Task: estimate the r²SCAN+rVV10 result for triclinic La6IrI10 [P-1, #2].
Answer: La–Ir nearest-neighbor distance 2.74 Å and La–I nearest-neighbor distance 3.17 Å

Q: What does HSE06+SOC give for dipotassium rhodizonate (KC3O3)?
A: The S_undoped(900 K) with DOS scattering is 184 uV/K.

Q: What does r²SCAN with HSE06 band edges give for a substitutional Mn impurity at the Sc site in xenotime-type ScAsO4 (in the growth regime where the defect forms most readily) (remark: further charges may be stable)?
A: The formation energy ΔE_f with the Fermi level at the center of the bandgap is 0.82 eV.

Task: estimate the r²SCAN+rVV10 result for RbCuMnTe2 [I-4m2].
Answer: one-dimensional rms displacement of Rb atoms at 298 K 0.151 Å, one-dimensional rms displacement of Cu atoms at 298 K 0.155 Å, one-dimensional rms displacement of Mn atoms at 298 K 0.125 Å and one-dimensional rms displacement of Te atoms at 298 K 0.120 Å

Task: estimate the r²SCAN+rVV10 result for amorphous Sb19S76Se5.
Answer: average coordination number 2.195 and formation energy per atom -0.048 eV/atom

Task: estimate the r2SCAN result for cubic Ca2Ta2O7 [Fd-3m, #227].
Answer: electron polaron mass 1.5 m₀ and hole polaron effective mass 8.4 m₀

Q: What does HSE06 give for Cu on Ga's site in amorphous Ga2O3 (remark: this method missed its lab check; a learned potential made the glass; only 3 of 6 sites gave a value; often inside a band)?
A: The σ[ε_vert(-1→-2) − E_VBM] over sites is 0.17 eV.

Task: estimate the GW (G₀W₀@r²SCAN) result for chalcopyrite ZnSnN2.
Answer: computed band gap 1.1 eV

Task: estimate the HSE06+SOC result for electrons in In4Sb2S9 [P-3c1].
Answer: S (900 K, doping 1e+18 cm⁻³) -706 uV/K, S (900 K, doping 1e+19 cm⁻³) -510 uV/K, S (900 K, doping 1e+20 cm⁻³) -313 uV/K and S (900 K, doping 1e+21 cm⁻³) -126 uV/K

Task: estimate the r²SCAN+rVV10 with HSE06 band edges result for a rhombohedral KLaO2(0001)/rhombohedral Sb2TeSe2(0001) junction (remark: this method missed its lab check).
Answer: valence band step from the substrate to the film 0.24 eV

Task: estimate the HSE06 result for a N-site vacancy in a-O0.4545Hf0.1818Si0.1818N0.1818 (arithmetic mean over sites) (remark: this method missed its lab check in oxides; a learned potential made the glass).
Answer: E_vert(+3→+2) referenced to the valence band maximum 3.59 eV, vertical (Franck–Condon) +3 → +2 transition level below the CBM 0.87 eV, E_vert(+2→+3) referenced to the valence band maximum 0.52 eV, vertical (Franck–Condon) +2 → +3 transition level below the CBM 3.87 eV, E_vert(+2→+1) referenced to the valence band maximum 3.48 eV and vertical (Franck–Condon) +2 → +1 transition level below the CBM 0.91 eV

Task: estimate the r2SCAN result for tetragonal Fe3Co4Pt [P4/mmm, #123].
Answer: main component V_zz of the EFG tensor at Pt 3.11 ×10²¹ V/m² and η of the EFG at Pt 0.00